r2SCAN meta-GGA run on double perovskite Sr2YbSbO6 finished: main component V_zz of the EFG tensor at Sr = -4.57 ×10²¹ V/m², asymmetry parameter η of the Sr EFG tensor = 0.44, absolute value of eQV_zz/h at the strontium nucleus = 33.7 MHz, highest nuclear quadrupole resonance frequency of strontium = 5.52 MHz, main component V_zz of the EFG tensor at Sb = 0.76 ×10²¹ V/m², asymmetry parameter η of the Sb EFG tensor = 0.98
r2SCAN meta-GGA run on Y2RhSb (#11) finished: DOS at E_F with SOC = 0.20 per eV per atom